formula  space group  case  theory  remark  log10 of the vacancy-to-host-atom ratio at which half of the iodine is trapped at 100 °C  log10 of the vacancy-to-host-atom ratio at which half of the iodine is trapped at 400 °C  log10 of the vacancy-to-host-atom ratio at which half of the iodine is trapped at 800 °C
NiAl  Pm-3m  I trapped at a vacancy of Al  r2SCAN+rVV10 on rescaled r2SCAN geometries  not checked against measurements; the lowest interstitial has a host atom off its site, which may take a high barrier to reach; the small cell strains the interstitial, raising its energy; the lone vacancy reconstructs, with one Ni atom moved from its own site to a site of Al  -93.9  -51.0  -31.0